Simulation summary

1. amorphous Ga-Zn oxide (Ga:Zn = 2:1), Ga atom (bonded to 4 O at 1.83 to 1.87 Å) (the 3rd highest in coupling of 3 such), defect-free, quenched sample 4: r²SCAN (remark: such values missed their lab check; a learned potential made the glass) quadrupole coupling C_Q of ⁷¹Ga -10.7 MHz, field-gradient asymmetry η 0.52
2. amorphous Ga-Zn oxide (Ga:Zn = 5:1), Ga atom (bonded to 5 O; to 4 O without the defect; 3.15 Å from the defect) at an O vacancy holding one H (charge +1; as H on metal; the missing O was bonded to 3 Ga; nearest metals Ga at 1.7 Å, Ga at 2.7 Å, Ga at 2.8 Å, Ga at 3.1 Å and Ga at 3.4 Å): LAK on r2SCAN geometries (remark: such values missed their lab check; a learned potential made the glass) quadrupole coupling C_Q of ⁷¹Ga -15.5 MHz
3. amorphous Ga2O3 (a-Ga2O3), Ga atom (bonded to 4 O; to 5 O without the defect; 2.14 Å from the defect) at an O vacancy (charge +2; the missing O was bonded to 3 Ga; nearest metals Ga at 2.1 Å, Ga at 2.1 Å, Ga at 2.2 Å, Ga at 3.1 Å and Ga at 3.1 Å): HSE06 on r2SCAN geometries (remark: such values missed their lab check; a learned potential made the glass) quadrupole coupling C_Q of ⁷¹Ga 18.7 MHz
4. amorphous mixed oxide of indium, gallium and zinc in the atomic proportions 1:4:1, Ga atom (bonded to 4 O; 3.40 Å from the defect) at an O vacancy with one H 2.6 Å away (charge -1; as H on metal; the missing O was bonded to 1 In and 2 Ga; the metals nearest to the vacant site are Ga at 1.4 Å, In at 1.9 Å, Ga at 2.1 Å, Zn at 3.1 Å and Ga at 3.4 Å): r²SCAN (remark: such values missed their lab check; a learned potential made the glass; metals trap two of the electrons, and in HSE06 such forms are almost never as stable as charge +1) quadrupole coupling C_Q of ⁷¹Ga 22.4 MHz, field-gradient asymmetry η 0.29